Relaxed structures from a DFT study of the reaction BH3* + Cl* → BH2* + HCl* on Mo(321) precovered with 7.2 Cl per nm²

They can include metastable forms and reference structures, such as a clean host or a free molecule. Learned potentials proposed many of the starting structures, and made any amorphous part.

A slab (Cl8Mo66), relaxed in rev-vdW-DF2 with the first 30 atoms held:
74
Lattice="9.9571 0 0 -1.9914 11.1768 0 0 0 25" pbc="T T F"
Mo 0 0 6
Mo 7.966 1.863 6
Mo 5.974 3.726 6
Mo 3.983 5.588 6
Mo 1.991 7.451 6
Mo 0 9.314 6
Mo 2.987 0.532 6.841
Mo 0.996 2.395 6.841
Mo 8.961 4.258 6.841
Mo 6.97 6.121 6.841
Mo 4.978 7.983 6.841
Mo 2.987 9.846 6.841
Mo 5.974 1.065 7.683
Mo 3.983 2.927 7.683
Mo 1.991 4.79 7.683
Mo 0 6.653 7.683
Mo 7.966 8.516 7.683
Mo 5.974 10.379 7.683
Mo 8.961 1.597 8.525
Mo 6.97 3.46 8.525
Mo 4.978 5.322 8.525
Mo 2.987 7.185 8.525
Mo 0.996 9.048 8.525
Mo -0.996 10.911 8.525
Mo 3.983 0.266 9.366
Mo 1.991 2.129 9.366
Mo 0 3.992 9.366
Mo 7.966 5.854 9.366
Mo 5.974 7.717 9.366
Mo 3.983 9.58 9.366
Mo 6.972 0.806 10.218
Mo 4.986 2.679 10.236
Mo 3.005 4.534 10.23
Mo 1.033 6.383 10.203
Mo -0.963 8.254 10.195
Mo 6.991 10.117 10.196
Mo 0.024 1.31 11.011
Mo 0.051 10.638 11.049
Mo 7.99 3.183 11.07
Mo 6 5.021 11.113
Mo 4.032 6.889 11.087
Mo 2.048 8.757 11.058
Mo -0.98 5.589 11.844
Mo 7.036 7.432 11.845
Mo 4.985 0.034 11.887
Mo 2.982 1.875 11.884
Mo 1.035 3.725 11.906
Mo 5.002 9.303 11.911
Mo 7.993 0.441 12.715
Mo 0.075 7.989 12.7
Mo 7.998 9.798 12.731
Mo 6.003 2.281 12.818
Mo 2.007 6.069 12.81
Mo 3.994 4.132 12.877
Mo 8.961 2.918 13.414
Mo 0.99 1.059 13.453
Mo 4.972 6.669 13.527
Mo 3.016 8.699 13.507
Mo 1.017 10.356 13.474
Mo 6.989 4.868 13.558
Mo 8.052 7.18 14.195
Mo 6.07 9.021 14.22
Mo -0.024 5.371 14.275
Mo 3.925 1.479 14.359
Mo 1.771 3.419 14.368
Mo 3.965 10.887 14.456
Cl 7.151 2.928 15.118
Cl 3 6.897 15.12
Cl 3.979 3.789 15.451
Cl 6.381 6.187 15.767
Cl 1.58 1.358 15.853
Cl 5.591 10.184 16.241
Cl 4.85 0.593 16.446
Cl 0.737 4.608 16.404
